Calculated properties

## strontium copper antimonide SrCuSb (No. 216)
DFT (PBE) results
K_0: 46 GPa

## Ti8CN3 (P2/m)
PET-MAD-S 1.6 (machine-learned potential) results
K_0: 196 GPa

## ordered Sn0.125Si0.875 (No. 215), keeping the GeSi7 lattice
PET-OMat-S (machine-learned potential) results
K_0: 99 GPa

## chromium ruthenium palladium nitride Cr6RuPdN2 (No. 123)
SevenNet-l3i5 (machine-learned potential) results
K_0: 272 GPa